{"formula": "an O vacancy near the interface of amorphous SiO2 on amorphous InGaZnO4", "case": "5.6 Å into the amorphous SiO2 from interface 2, at a site bonded to 2 Si", "xc": "HISS", "remark": "one site in one model; shallow levels aren't counted", "lowest-formation-energy charge state with the Fermi level at the valence band edge of amorphous InGaZnO₄ [e]": 2, "equilibrium charge state at EF = EC in a-InGaZnO₄ [e]": 0.00}